Calculated properties

formula  system  theory  remark  Hf 4f7/2 core ionization energy (relative to the vacuum level of the surface with no adsorbate, calibrated using one experimental peak) [eV]
pristine monoclinic HfO$_{2}$($\bar{1}$11)  surface Hf atom (bonded to 6 O, and to F of the adsorbate; 1.1 Å below the adsorbate-free surface's top heavy atom) beside intact adsorbed CF4, adsorbate coverage of 0.76 per nm²  PBEsol ΔSCF on r2SCAN+rVV10 geometries  its lab check passed, but had no case like this; its calibration, in a metal, may not carry over; less sure for a transition metal in a compound  21.53
α-cristobalite SiO$_{2}$(101) surface with 4.9 single silanol groups per nm²  Hf atom (in C6H20HfLaN3O2; bonded to O and 3 N) of the adsorbed product of the step La-O-H* + Hf(NMe2)4 → La-O-Hf(NMe2)3* + HNMe2 (earlier: LaCp3 binds at O-H and loses Cp as CpH, then H2O replaces the grafted group's Cp with OH, releasing CpH (twice)), adsorbate coverage of 0.61 per nm²  PBEsol ΔSCF on r2SCAN+rVV10 geometries  its lab check passed, but had no case like this; its calibration, in a metal, may not carry over; the product may have lower forms; less sure, as electrons probably drifted into a level that the hole pulls down; less sure for a transition metal in a compound  20.31